DFT results

a (100)-oriented orthorhombic TiPtSiGe surface in Pmn2_1 (3.6 Å slab) was studied in DFT-r2SCAN (remark: doubtful: it includes the strain energy of another functional's geometry), where its specific surface energy equals 1.4 J/m². The (100) surface of BaCdPF in P4/nmm (13.1 Å film) was studied in MACE-MPA-0 (machine-learned potential), where its specific surface energy equals 0.6 J/m². Within DFT-PBEsol, a (110)-oriented tetragonal ordered Ta0.5Nb0.5C surface in P4/mmm (6.7 Å slab) is found to have a specific surface energy of 1.8 J/m². Within PET-OMAD-S (machine-learned potential), the (110) surface of AlInGaPSb2 in C2221 (17.2 Å film) is found to have a specific surface energy of 0.6 J/m². a (110)-oriented tetragonal ordered Mg0.5Cd0.5Te surface in I-42d (9.1 Å slab) was studied in DFT (LDA) (remark: doubtful: it includes the strain energy of another functional's geometry), where its specific surface energy equals 0.4 J/m². The (010) surface of Pt2SiGe in Pmc21 (18.3 Å film) was studied in rev-vdW-DF2 (remark: doubtful: it includes the strain energy of another functional's geometry), where its specific surface energy equals 1.9 J/m². Within CHGNet 0.3.0 (machine-learned potential), the (010) surface of orthorhombic vanadium silicide (VSi) in Amm2 (9.0 Å slab) (remark: doubtful) is found to have a specific surface energy of 1.7 J/m². The (001) surface of CoAl5 in P2/m (13.0 Å film) was studied in DFT-PBE (remark: doubtful: it includes the strain energy of another functional's geometry), where its specific surface energy equals 0.9 J/m². The (100) surface of orthorhombic nickel gallium arsenide (Ni2GaAs) in Pmn2_1 (10.4 Å slab) was studied in PET-OMat-S (machine-learned potential), where its specific surface energy equals 1.2 J/m². a (001)-oriented rock-salt lithium bromide surface in Fm-3m (16.5 Å slab) was studied in DFT-PBEsol, where its specific surface energy equals 0.1 J/m². Within DFT-PBEsol, a (11-20)-oriented hexagonal Ba2Ag2CS surface in P-6m2 (8.5 Å slab) is found to have a specific surface energy of 0.6 J/m². Within PET-OMat-S (machine-learned potential), a (001)-oriented FeB-type YNi surface (5.4 Å slab) is found to have a specific surface energy of 1.1 J/m².